DFT results

HISS gives interstitial C near the interface of nitrided SiO2 on the polar faces of 4H-SiC (5.9 Å into the 4H-SiC from interface 1, the Si face, (0001), of 4H-SiC against nitrided SiO2, bonded to 1 C + 2 Si at charge +2, bonded to 1 C + 3 Si at charge -2) (remark: one site in one model; the same calculation in HSE06 missed its lab check) an effective correlation energy U_eff at charge state +1 of 0.72 eV.